GGA-PBE run on rhombohedral Ni2HfSnO6 [No. 146] finished: net magnetization = 0.40 μ_B/atom
rev-vdW-DF2 run on orthorhombic NbWMo2Se8 [No. 25] (remark: doubtful) finished: electronic density of states near the Fermi level (within about 0.4 eV) = 0.290 states/eV per atom
GGA-PBEsol run on Ca4AlGa3Si4H4 [P3m1] finished: ρ = 3.216 g/cc, mean NN distance = 2.070 Å, a-axis lattice constant = 8.145 Å, lattice parameter c = 4.609 Å, mean distance between the calcium site and the 3 closest atoms = 2.370 Å
RPBE run on rhombohedral GaAlO3 [No. 161] (remark: doubtful: it includes the strain energy of another functional's geometry) finished: enthalpy of formation = -2.22 eV per atom